Simulation summary

Q: What does DFT-r2SCAN give for BaMg₅Tl₂ (Immm)?
A: The enthalpy of formation is -0.21 eV atom⁻¹.